O-vacancy defect near the SiO₂/Si₀.₇₅Ge₀.₂₅(001) interface, Si₀.₇₅Ge₀.₂₅ strain-free, 3.1 Å deep in amorphous SiO₂ from interface 1, site coordinated to 2 Si, EF = 0 measured from the Si₀.₇₅Ge₀.₂₅ VBM, molecular O₂ reference; HSE06 (remark: one site in one model; not converged with the cell's size; not checked against measurements); formation energy of the defect with charge q = +2 8.45 eV
defective CaTiO₃ in the perovskite structure with 1 Ca vacancy and 2 Ti-site Nb per 8 f.u., stress-free P1 cell, most stable ordering found, pseudocubic frame with a ≤ b ≤ c; LDA (remark: the same calculation in r2SCAN+rVV10 missed its lab check; the perovskite cell's tilts and polarity may come from its cation order; the cell is polar, so this may be a frozen ferroelectric's response); a-axis soft-mode contribution normalized to the a-axis ionic dielectric constant 0.10
homogeneous gas-phase protolytic reaction between Ta(OH)I₄ and H₂O producing Ta(OH)₂I₃ and HI; CCSD(T)//ωB97X-D3(BJ) (remark: the same calculation in ωB97M-V missed its lab check on activation energies; its basis overbinds saddles with such heavy atoms, so the barrier is probably too low); activation enthalpy ΔH‡ at 298 K for the singlet pathway from isolated reactants 5.3 kJ mol⁻¹
combined attack of H₃PO₄ and H₃O⁺ on BF₂–OSi(OH)₃ with B–O bond rupture in water (molecular model of borosilicate glass), associative route in 1 M pre-associated etchant with 3 extra explicit solvent waters; r2SCAN-D4/SMD//B3LYP-D4 (remark: this method missed its lab check); ΔG of the reactant complex vs. separated reactants (25 °C) 14.2 kJ mol⁻¹; Gibbs energy of activation for TS1 measured from the separated reactants (B-O formation and H transfer, 25 °C) 23.7 kJ mol⁻¹; relative free energy ΔG of the adduct IM1 at 25 °C (separated reactants taken as zero) -18.8 kJ mol⁻¹; ΔG of TS2 vs. separated reactants (H transfer, 25 °C) -0.5 kJ mol⁻¹; ΔG(IM2) relative to isolated reactants (adduct, T = 25 °C) -5.4 kJ mol⁻¹; ΔG(TS3, B–O cleavage) vs. separated reactants at 25 °C 32.4 kJ mol⁻¹
lutetium-doped HfO₂, monoclinic P21/c polymorph, 6.25% cation-site substitution, 1.56% of O sites vacant as compensation, in-plane cell vectors of the polar phase's (111) plane scaled by +2% biaxial strain, own orientation of lowest energy, one special quasi-random Hf₃₀Lu₂O₆₃ cell; HSE06 on r2SCAN+rVV10 geometries (remark: not checked against measurements); HOMO energy relative to the polar Pca2_1 film, anion-aligned -0.18 eV; conduction band minimum relative to that of the polar Pca21 film (aligned at the anions) -0.08 eV
Zr diffusion along the coincidence interface of Cu(111) with Al-terminated α-Al2O3(0001), matched at 13:4 surface cells, rotated by 13.9°, Al2O3 strained by -4.2% and -4.2%; r2SCAN (remark: this method missed its lab check; an idealized interface; the cell's two interfaces act on each other across the thin layer); substitutional zirconium energy relative to the most stable zirconium state there 0.48 eV; E(Zr_Cu + V_Cu pair) − E(most stable Zr state there) 0.00 eV
the reaction Ru(C6H6)(chd)* → Ru(cyclo[CH2CHCHCHCHCH])(C6H6)* + H* on Al-terminated RuAl(100) precovered with 1.2 chd per nm², 1.61 nm² cell, chd: 1,3-cyclohexadiene; RPBE//rev-vdW-DF2 (remark: the reactant is unbound in this method, so this means little); forward barrier Ea,fwd, referenced to the adsorbed reactant 1.63 eV
(101) face of α-cristobalite (SiO₂) bearing 4.9 single silanols (≡Si–OH) per square nanometre, reaction Sn-O-H* + Ti(OMe)4 → Sn-O-Ti(OMe)3* + MeOH (next cycle's ligand exchange; following O-H* + SnCl4 → O-SnCl3* + HCl and then O-SnCl3* + H2O → O-SnCl2(OH)* + HCl and then O-SnCl2(OH)* + H2O → O-SnCl(OH)2* + HCl and then O-SnCl(OH)2* + H2O → O-Sn(OH)3* + HCl; the grafted Sn is bonded to one O and one OH of the surface), 1.63 nm² surface cell; RPBE//r2SCAN+rVV10 (remark: not checked against measurements; the starting surface has a lower form); adsorption energy prior to reaction (negative values indicate binding) -0.38 eV; energy of the separated products relative to the separated reactants for the best site identified 0.14 eV
(111) surface of BaF₂, reaction Ba* + 2 F* + 2 CH3OH(g) → Ba vacancy + Ba(OCH3)2(g) + 2 HF(g) at a top Ba atom (originally bonded to 7 F), surface unit cell of 1.48 nm²; rev-vdW-DF2//r2SCAN+rVV10 (remark: r2SCAN+rVV10 missed its lab check on which materials etch); energy change of the overall reaction per etched atom 6.96 eV
dissociation of adsorbed Co(CO)₃(NO) into adsorbed Co(CO)₃ and NO on the Co/Si-terminated CoSi(100) surface bearing 4.3 I atoms per nm², 1.17 nm² surface supercell; r2SCAN+rVV10//rev-vdW-DF2 (remark: the same calculation in rev-vdW-DF2 missed its lab check on clean surfaces' barriers; any barrier to entering the layer is left out; the slab's lower magnetic state isn't used); transition-state energy relative to the gas-phase reactant -1.52 eV
melt-quenched amorphous InGaZnO₄ (quench rate 270 K/ps), In atom (bonded to 6 O; 3.53 Å from the defect) (the higher in coupling of 2 such) at an O vacancy with one H 2.7 Å away (charge -1; as H on metal; the missing O was bonded to 1 In, 1 Ga and 1 Zn; the metals nearest to the vacant site are In at 1.3 Å, Ga at 1.6 Å, Zn at 2.7 Å, In at 3.1 Å and Ga at 3.4 Å); LAK on r2SCAN geometries (remark: such values missed their lab check, which had only other elements; a learned potential made the glass; metals trap two of the electrons, and in HSE06 such forms are almost never as stable as charge +1; the sign means little, as η is near 1); C_Q(¹¹⁵In) -189 MHz
amorphous indium zinc oxide with an atomic In:Zn ratio of 1:2, In atom (bonded to 6 O; 2.40 Å from the defect) at an O vacancy holding two H (charge +2; as one H on metal and a hydroxyl; the missing O was bonded to 1 In and 3 Zn; nearest metals Zn at 1.7 Å, In at 1.9 Å, Zn at 2.2 Å, Zn at 2.7 Å and In at 3.3 Å); LAK on r2SCAN geometries (remark: such values missed their lab check, which had only other elements; a learned potential made the glass); C_Q(¹¹⁵In) -82 MHz
tetragonal Al₃Zr (I4/mmm), decohesion between adjacent (001) planes, D0₂₃, split across a 2.14 Å layer spacing into faces carrying 1 and 2 outermost Al atoms per cell; r2SCAN (remark: r2SCAN probably overstates the clean faces' magnetism); cohesive stress at a rigid separation of 1.05 Å 18.6 GPa; cohesive stress at a rigid separation of 1.4 Å 14.2 GPa; cohesive stress at a rigid separation of 1.9 Å 8.29 GPa; cohesive stress at a rigid separation of 2.6 Å 2.98 GPa; cohesive stress at a rigid separation of 3.6 Å 0.72 GPa
breaking of the Si-O bond in a cluster model of SiO₂, SiF₃-OSiH₃, by aqueous H₂O₂ along a pathway that preserves the latter's O-O bond, with 3 extra explicit water molecules and 1 M etchant, via an associative route; r2SCAN-D4/SMD//B3LYP-D4 (remark: this method missed its lab check); ΔG of the reactant complex vs. separated reactants (25 °C) 26.5 kJ mol⁻¹; Gibbs free energy of the first transition state (Si-O bond formation) relative to the separated reactants at 25 °C 33.5 kJ mol⁻¹; relative free energy ΔG of the adduct IM1 at 25 °C (separated reactants taken as zero) 11.4 kJ mol⁻¹; ΔG of TS2 vs. separated reactants (H transfer, 25 °C) 22.3 kJ mol⁻¹; ΔG(IM2) relative to isolated reactants (adduct, T = 25 °C) 9.6 kJ mol⁻¹; Gibbs energy at 25 °C of the third activated complex (formation of the Si–O bond and transfer of hydrogen) taking the separated reactants as zero 46.3 kJ mol⁻¹
the aqueous cleavage of the Ge-Ge bond of Ge(OH)F2-GeH3 (a cluster model of germanium) by water, 3 further explicit waters, in pure water, an alternative to the lowest path found, direct path with no adduct; ωB97M-V/SMD//B3LYP-D4 (remark: this method missed its lab check; ωB97M-V's barriers for Ge and SiGe are far above those from measured etch rates); largest free energy barrier at 25 °C measured from the reactants or any preceding minimum 181.3 kJ mol⁻¹
AbC BcA-stacked SnSSe/SnSe₂ heterobilayer with SnSSe on top, ordered Se-Sn-S from the bottom, registry given bottom first, anions in caps, strained to a shared lattice constant a; rev-vdW-DF2 with spin-orbit coupling (remark: not checked against measurements); E_VBM(Γ) − E_vac (top side) -6.309 eV; proportion of the valence-band-edge state localised in layer 1 from the bottom 93 %; proportion of the valence-band-edge state localised in layer 2 from the bottom 7 %; CBM at M vs. vacuum (top surface) -5.961 eV; fraction of the CBM probability density in layer 1 from the bottom 54 %; fraction of the CBM probability density in layer 2 from the bottom 46 %